1. MoNbW2Ti4Si8 in Amm2, orthorhombic: r2SCAN enthalpy of formation -0.33 eV atom⁻¹
2. In2GaAl2P5 in R3m: r²SCAN+SOC (remark: doubtful: it includes the strain energy of another functional's geometry) enthalpy of formation -0.52 eV atom⁻¹
3. HgK4AsP in R3m, rhombohedral: PET-MAD-S 1.6 (machine-learned potential) enthalpy of formation -0.54 eV atom⁻¹
4. rutile magnesium fluoride: LAK (remark: doubtful: it includes the strain energy of another functional's geometry) enthalpy of formation -3.95 eV atom⁻¹; vs measured: formation enthalpy -263.5 kcal/mol (single crystal, 298 K)
5. TlKBr2 in P-3m1, trigonal: PBEsol enthalpy of formation -1.36 eV atom⁻¹
6. CoPtNi2Si4 in P21/m: PBE (remark: doubtful: it includes the strain energy of another functional's geometry) enthalpy of formation -0.51 eV atom⁻¹
7. HfCaNP in R3m, rhombohedral: LDA (remark: doubtful: it includes the strain energy of another functional's geometry) enthalpy of formation -1.63 eV atom⁻¹
8. HfSnO4 in P21/m: SevenNet-0+D3(BJ) (machine-learned potential) enthalpy of formation -2.64 eV atom⁻¹
9. Ge13Si in R3m, rhombohedral: r²SCAN+D3(BJ) enthalpy of formation 0.01 eV atom⁻¹
10. Ti3CN2 in Immm, orthorhombic: PBEsol enthalpy of formation -1.65 eV atom⁻¹
11. MoW2S6 in Cm, monoclinic: PBE+D3(BJ) enthalpy of formation -0.98 eV atom⁻¹
12. SnHg3 in C2/m, monoclinic: PBEsol enthalpy of formation 0.00 eV atom⁻¹
13. Li4TeSeO8 in Amm2, orthorhombic: SevenNet-0 (machine-learned potential) enthalpy of formation -1.44 eV atom⁻¹
14. Cs3KAg2SbBi in Pm: r²SCAN+rVV10 (remark: doubtful: it includes the strain energy of another functional's geometry) enthalpy of formation -0.44 eV atom⁻¹
15. ordered Ga0.5Al0.5 in R-3m, rhombohedral: PBE enthalpy of formation 0.03 eV atom⁻¹
16. Li4Mg3Cd in R-3m: PW91 (remark: doubtful: it includes the strain energy of another functional's geometry) enthalpy of formation -0.11 eV atom⁻¹
17. ordered SnS0.5SeTe0.5 in Pm, monoclinic, 2D sheet, 1 monolayer: r²SCAN+D3(BJ) enthalpy of formation -0.30 eV atom⁻¹
18. Na3LiBr2Cl2 in Cmm2: PET-OMat-S (machine-learned potential) enthalpy of formation -1.77 eV atom⁻¹
19. ZrSnMgSrO6 in I-4, tetragonal: PBE (remark: doubtful: it includes the strain energy of another functional's geometry) enthalpy of formation -2.55 eV atom⁻¹
20. Sn3GeSi2N8 in Pm: PET-OMat-S (machine-learned potential) enthalpy of formation -0.17 eV atom⁻¹
21. scandium tantalate (ScTaO4) in I41md, tetragonal: PBEsol enthalpy of formation -3.22 eV atom⁻¹
22. ordered Hf0.6Zr0.4S1.8Se0.2 in Cm, monoclinic, 2D sheet, 1 monolayer: LDA (remark: doubtful: it includes the strain energy of another functional's geometry) enthalpy of formation -1.69 eV atom⁻¹
23. Ti2Pt2GeSi in R3m: MACE-MPA-0+D3(BJ) (machine-learned potential) enthalpy of formation -0.89 eV atom⁻¹
24. Zr8SiCN6 in C2/m, monoclinic: PBEsol enthalpy of formation -1.44 eV atom⁻¹
25. Sn2CuAu in P-3m1, trigonal: PET-OMat-S (machine-learned potential) enthalpy of formation -0.13 eV atom⁻¹
26. GeSi2 in P3m1, trigonal: r²SCAN+rVV10 enthalpy of formation 0.01 eV atom⁻¹
27. ordered Hf0.5Zr0.5NCl in C2/m, monoclinic: rev-vdW-DF2 (remark: doubtful: it includes the strain energy of another functional's geometry) enthalpy of formation -2.10 eV atom⁻¹
28. ordered Mg0.75Cd0.25O in Pm-3m, cubic: SevenNet-l3i5 (machine-learned potential) enthalpy of formation -2.15 eV atom⁻¹
29. Pt2SnS2Te2Se2, 2D sheet: PBEsol enthalpy of formation -0.34 eV atom⁻¹
30. ordered In0.5Ga0.5S0.5Se0.5 in R3m, rhombohedral, 2D sheet, 1 monolayer: LDA (remark: doubtful: it includes the strain energy of another functional's geometry) enthalpy of formation -0.55 eV atom⁻¹
31. MgSiSb2 in Pna21, orthorhombic: r2SCAN (remark: doubtful: it includes the strain energy of another functional's geometry) enthalpy of formation -0.10 eV atom⁻¹
32. titanium disulfide (TiS2) in P-3m1, trigonal, 2D sheet, 1 monolayer: PET-MAD-S 1.6 (machine-learned potential) (remark: doubtful: it includes the strain energy of another functional's geometry) enthalpy of formation -1.51 eV atom⁻¹